First-principles data

According to PBE+D3(BJ), SnPBr (P3m1) has a hole mass (harmonic mean over directions) of 0.479 m_e.
According to TPSS, Al7PAs5Sb (R3m) has a hole mass (harmonic mean over directions) of 0.298 m_e.
According to DFT (r2SCAN), BVO4 (I-4) (at 2 GPa) (remark: doubtful) has a hole mass (harmonic mean over directions) of 3.111 m_e.
At the mBJ level, SnHfO4 (Pnc2) (remark: doubtful) shows a hole mass (harmonic mean over directions) of 2.646 m_e.
At the DFT-PBE level, ordered Sn0.5Si0.5O2 (C2) (+1% uniaxial strain along [010]) shows a hole mass (harmonic mean over directions) of 1.988 m_e, an energy relative to the unstrained cell of 0.161 meV/atom and a uniaxial stress, positive in tension of 0.492 GPa.
At the DFT (r2SCAN) level, TiSiC2 (P3m1) (remark: doubtful) shows a hole mass (harmonic mean over directions) of 0.751 m_e.
According to DFT-PBEsol, ZnCd2MgS4 (P3m1) (+1.6% uniaxial strain along [11-20], other dimensions held) has a hole mass (harmonic mean over directions) of 0.496 m_e, an energy relative to the unstrained cell of 1.311 meV/atom and a uniaxial stress, positive in tension of 1.389 GPa.
According to DFT-PBEsol, TiCdCu2Se4 (I-42m) has a hole mass (harmonic mean over directions) of 1.574 m_e.
According to DFT-PBEsol, příbramite (CuSbSe2) has a hole mass (harmonic mean over directions) of 0.983 m_e.
At the DFT-PBE level, LiBPbO4 (I-4) shows a hole mass (harmonic mean over directions) of 2.761 m_e, a shear modulus (Hill average) of 34.08 GPa, a Young's modulus (Hill average) of 88.28 GPa, an elastic constant C11 of 124.8 GPa and an elastic constant C12 of 44.54 GPa.
According to DFT-PBEsol, BaRbI3 (Pnma) (remark: doubtful) has a hole mass (harmonic mean over directions) of 0.889 m_e.
According to RPBE, YAlN2 (P3m1) has a hole mass (harmonic mean over directions) of 1.778 m_e.
At the DFT (LDA) level, ordered Sn0.5Ge0.5S (Pmc21) (on the lattice of SnGeSe2) (remark: doubtful) shows a hole mass (harmonic mean over directions) of 0.739 m_e.
According to DFT-PBE, high quartz (SiO2) (+1.5% biaxial strain in the (10-10) plane, other dimensions held) (remark: doubtful) has a hole mass (harmonic mean over directions) of 2.680 m_e.
According to DFT-PBEsol, ZnCdSi2S6 (R3) (+3.38% shear strain between [11-20] and [1-100]) has a hole mass (harmonic mean over directions) of 0.610 m_e, an energy relative to the unstrained cell of 3.086 meV/atom and a shear stress of 1.593 GPa.
According to r2SCAN+rVV10, BN (P-6m2) (+4.5% biaxial strain in the (0001) plane) (remark: doubtful) has a hole mass (harmonic mean over directions) of 1.013 m_e.